DFT results

BaCdSnO4 [#26]
functional: r2SCAN meta-GGA
mean nearest-neighbour (NN) distance of cadmium for a coordination number of 7: 2.519 Å